First-principles data

We ran r2SCAN ΔSCF on r2SCAN+rVV10 geometries on a Ti atom (in C9H21O3Ti; bonded to 3 O, and to O of the surface) of the adsorbed product of the step O-H* + Ti(OiPr)4 → O-Ti(OiPr)3* + iPrOH on hydroxyl-terminated bixbyite In₂O₃(111) with 3.4 bridging OH groups per square nanometer (surface coverage 0.56 nm⁻²) (remark: not checked against measurements; the product may have lower forms; less sure for a transition metal in a compound) and found that its core-level Ti 2p3/2 binding-energy shift (relative to Ti bonded to 4 O in gaseous Ti(OiPr)4) is -0.85 eV, its initial-state part of the Ti 2p3/2 shift (relative to Ti bonded to 4 O in gaseous Ti(OiPr)4) is 0.07 eV and its final-state (screening) part of the Ti 2p3/2 shift (relative to Ti bonded to 4 O in gaseous Ti(OiPr)4) is -0.92 eV.
We ran LAK ΔSCF on r2SCAN geometries on an In atom (neighbours O at 2.07, 2.10, 2.11, 2.13 and 2.24 Å; nearest metal In at 3.07 Å) in amorphous oxide of In and Zn in the atomic ratio 1:1 (melt-quench model no. 6, without defects) (remark: not checked against measurements; a learned potential made the glass) and found that its core-level In 3d binding-energy shift (relative to its element's mean in the defect-free film) is -0.24 eV.
When gaseous FeCp (name: (cyclopentadienyl)iron) is calculated with G0W0@ωB97X-D3(BJ)//ωB97X-D3(BJ) (remark: not checked against measurements; a ground state's spin is unsure), the binding energy of occupied level 7 (counted from the highest, with levels of like energy grouped) is 13.0 eV, the binding energy of occupied level 8 (counted from the highest, with levels of like energy grouped) is 13.2 eV, the binding energy of occupied level 9 (counted from the highest, with levels of like energy grouped) is 13.3 eV, the binding energy of occupied level 10 (counted from the highest, with levels of like energy grouped) is 13.4 eV, the binding energy of occupied level 11 (counted from the highest, with levels of like energy grouped) is 13.7 eV and the binding energy of occupied level 12 (counted from the highest, with levels of like energy grouped) is 14.0 eV.
When scandium trialuminide (Pm-3m, no. 221) (L1₂, sheared along [110] on (001), normal and other shear stresses relaxed) is calculated with r2SCAN meta-GGA (remark: past the first instability in r2SCAN), the true shear stress (at 24.5% shear strain) is 12.6 GPa, the true shear stress (at 28% shear strain) is 12.9 GPa, the true shear stress (at 31.5% shear strain) is 12.6 GPa and the true shear stress (at 35% shear strain) is 11.7 GPa.
When a Ga-on-As antisite adjacent to a substitutional O impurity at the As site in zinc-blende gallium(III) arsenide (charge 0, spin 1/2, about C1 symmetry, nucleus: Ga with 1 Ga at 2.37 Å and 3 As at 2.46 to 2.48 Å, 2.37 Å from the atom with the most spin) is calculated with HSE06 hybrid DFT (remark: rough, as it's sensitive to the k-mesh; the isotropic part lacks core polarization), the principal ⁶⁹Ga hyperfine value (smallest in size) is -63.2 MHz, the principal ⁶⁹Ga hyperfine value (middle in size) is -64.7 MHz and the principal ⁶⁹Ga hyperfine value (largest in size) is -67.1 MHz.
We ran r2SCAN ΔSCF on r2SCAN+rVV10 geometries on an F atom (in F4HMoO; bonded to Mo; accepting an H bond from O; one of 4 alike) of the adsorbed product of the step O-MoF5* + H2O → O-MoF4(OH)* + HF (earlier: MoF6 binds at O-H and loses F as HF) on OH-terminated amorphous InGaZnO₄ (6.9 OH nm⁻²) (surface coverage 0.86 nm⁻²) (remark: its lab check passed, but had no case like this; one small patch, and a learned potential made the glass; the surface is metastable, as it has a lower form; the product may have lower forms) and found that its core-level F 1s binding energy (from the vacuum level of the adsorbate-free surface, calibrated to one measured line) is 689.47 eV.
We ran rev-vdW-DF2 on the reaction Ti(CH2)(CH3)Cp2* → Ti(CH3)Cp2* + CH2* on Si/Ti-terminated Ti5Si3(0001) (remark: the program warned about an electronic state; the barrier may be far too high, as the path may not begin at the reactant's lowest pose) and found that its Ti-C distance in the transition state (breaking bond) is 3.02 Å, its magnitude of the transition state's imaginary frequency (rigid slab) is 85 cm-1, its net Bader charge on the adsorbate in the transition state is -0.86 e and its zero-point correction to the forward barrier is 0.18 eV.
When a pair of substitutional Mn and F atoms on the Cu sublattice of copper (Fm-3m, no. 225) (supercell size: 108 sites) is calculated with PBEsol on rescaled r2SCAN geometries (remark: not checked against measurements; only an order of magnitude, with no vibrational entropy), the log10 of the equilibrium pairing constant (the pairs' concentration over the product of the lone atoms', all per host atom, in dilute solution at 100 °C) is 2.9 and the log10 of the equilibrium pairing constant (the pairs' concentration over the product of the lone atoms', all per host atom, in dilute solution at 400 °C) is 1.5.
We ran r2SCAN meta-GGA on P6_3mc InN with a substitutional Ge_In concentration of 4.5×10²⁰ cm⁻³ (1.39% of In sites) (neutral dopants in a periodic supercell, undoped r2SCAN lattice parameters, without SOC) (remark: the same calculation in HSE06 missed its lab check) and found that its rise of the absorption edge (undoped host with as many electrons in jellium) is 1.351 eV, its optical effective mass (undoped host with as many electrons in jellium) is 0.334 m_e and its unscreened plasma energy (undoped host with as many electrons in jellium) is 1.36 eV.
When a substitutional Be impurity at the C site in 4H-silicon carbide (4H polytype, charge +1, spin 3/2, on the quasi-cubic site of C, about C3v symmetry, nucleus: Si with 3 C at 1.87 Å and 1 Be at 2.10 Å, 2.1 Å from the atom with the most spin, mean of 3 alike) is calculated with HSE06 hybrid DFT (remark: this charge is never the stable one; the isotropic part lacks core polarization), the isotropic ²⁹Si hyperfine coupling a is -30.3 MHz and the axial ²⁹Si hyperfine coupling b (A∥ = a + 2b) is -12.5 MHz.
When the aqueous cleavage of the Si-O bond of Si(OH)2-O in the ring Si(OH)2O(SiH2O)2 (a cluster model of strained SiO2) by H2F3⁻ (3 further explicit waters, etchant at 1 mol/L, associative path) is calculated with ωB97M-V/SMD//B3LYP-D4 (remark: this method missed its lab check), the gas-phase electronic part of the Gibbs energy barrier at 25 °C is -66.5 kJ/mol, the continuum solvation part of the Gibbs energy barrier at 25 °C is 50.4 kJ/mol, the zero-point part of the Gibbs energy barrier at 25 °C is 9.7 kJ/mol, the thermal enthalpy part of the Gibbs energy barrier at 25 °C is -3.2 kJ/mol and the entropic (-TΔS) part of the Gibbs energy barrier at 25 °C is 62.3 kJ/mol.
We ran r2SCAN meta-GGA on a substitutional Ga impurity at the Zr site adjacent to a substitutional Ti impurity at the Zr site in monoclinic zirconium oxide (net charge -1 e) and found that its Bader charge of Zr (one atom 2.9 Å from the defect's centre) is 2.66 e, its Bader charge of O (one atom 3.1 Å from the defect's centre, the lower in value of 2 sorts there) is -1.33 e, its Bader charge of O (one atom 3.1 Å from the defect's centre, the higher in value of 2 sorts there) is -1.24 e, its Bader charge of O (one atom 3.8 Å from the defect's centre, the lower in value of 2 sorts there) is -1.33 e, its Bader charge of O (one atom 3.8 Å from the defect's centre, the higher in value of 2 sorts there) is -1.27 e and its Bader charge of O (one atom 3.9 Å from the defect's centre) is -1.31 e.
We ran HSE06 on r2SCAN geometries on a Ga atom (bonded to 4 O; 3.91 Å from the defect) at an O vacancy holding one H (charge +1; as H on metal; the missing O was bonded to 1 In and 2 Ga; nearest metals Ga at 1.7 Å, Ga at 2.1 Å, In at 2.5 Å, Ga at 3.0 Å and Zn at 3.6 Å) in a-InGaZnO (In:Ga:Zn = 3:2:1) (remark: such values missed their lab check; a learned potential made the glass; the sign means little, as η is near 1) and found that its quadrupole coupling C_Q of ⁷¹Ga is 21.5 MHz.
We ran r2SCAN meta-GGA on Ca on Mo's site in Mo3Si (Pm-3n) (rich limits set by the pure elements or spontaneous vacancies, ignoring other compounds) (remark: not checked against measurements) and found that its solution energy (Mo-rich, Ca from bulk Ca) is 2.90 eV and its solution energy (Si-rich, Ca from bulk Ca) is 2.46 eV.
We ran ωB97M-V/SMD//B3LYP-D4 on H₃PO₄-induced splitting of GaCl₂(H₂O)-NH₂ (GaN model cluster) at its Ga–N bond under aqueous conditions (3 extra explicit H2O, [etchant] = 1 M, incoming ligand coordinates to the metal first) (remark: this method missed its lab check; the change with temperature is unreliable; the metal has fewer neighbors than in many solids, so may react far more easily than its film; the metal may hold too few waters; ωB97M-V's barriers on metals are below measured ones) and found that its Gibbs energy barrier at 80 °C (largest rise from the reactants or any minimum reached first) is 50.6 kJ/mol, its log10 of the Eyring rate per bond in s⁻¹ (80 °C, 1 mol/L of etchant) is 5.4, its Gibbs energy barrier at 160 °C (largest rise from the reactants or any minimum reached first) is 65.9 kJ/mol and its log10 of the Eyring rate per bond in s⁻¹ (160 °C, 1 mol/L of etchant) is 5.0.
We ran HSE06 hybrid DFT on a substitutional F impurity at the O site adjacent to a vacancy on the O sublattice in hexagonal lanthanum(III) oxide (charge -1, spin 1, on the O site with 6 La at a mean 2.73 Å and the O site with 4 La at a mean 2.39 Å, about Cs symmetry, nucleus: La with 5 O at 2.31 to 2.84 Å and 1 F at 2.95 Å, 3.81 Å from the atom with the most spin, mean of 2 alike) (remark: hardly checked against measurements for such a metal; the orbital term is left out, and may be large; the isotropic part lacks core polarization) and found that its isotropic ¹³⁹La hyperfine coupling a is 17.8 MHz and its axial ¹³⁹La hyperfine coupling b (A∥ = a + 2b) is -7.69 MHz.